First-principles data

At the r2SCAN level, V4SnC2As [P-6m2] shows an average Bader volume of V of 9.2 Å³, an average Bader volume of Sn of 23.0 Å³, an average Bader volume of C of 11.5 Å³ and an average Bader volume of As of 18.4 Å³. According to r2SCAN+rVV10, La$_4$AsPS$_2$ [P2/m] has an average Bader volume of La of 22.6 Å³, an average Bader volume of As of 33.6 Å³, an average Bader volume of P of 32.0 Å³ and an average Bader volume of S of 29.5 Å³. At the r2SCAN level, Sr$_2$Pt$_7$Ga$_{12}$ [P$\bar{6}$] shows an average Bader volume of Sr of 17.6 Å³, an average Bader volume of Pt of 23.6 Å³ and an average Bader volume of Ga of 13.9 Å³. According to r2SCAN, Gd$_6$MoO$_{12}$ [R$\bar{3}$] has an average Bader volume of Gd of 14.6 Å³, an average Bader volume of Mo of 8.7 Å³ and an average Bader volume of O of 14.3 Å³.